Computed values

PaCu4Al8 [I4/mmm, No. 139] was studied in r2SCAN, where its crystallographic density D_x equals 5.93 g/cm3, its energy above the lowest-energy combination of other phases equals -6 meV atom⁻¹, its E_coh equals 4.17 eV per atom and its total density of states (TDOS) at E_F equals 0.47 per eV per atom.

Cu2GeS3 [Imm2, No. 44] was studied in r2SCAN, where its crystallographic density D_x equals 4.45 g/cm3, its energy above the lowest-energy combination of other phases equals 11 meV atom⁻¹ and its total density of states (TDOS) at E_F equals 0.04 per eV per atom. Measurements on Cu2GeS3 (diamond type) find a density of 4.39 g/cm³ (calculated from lattice constant).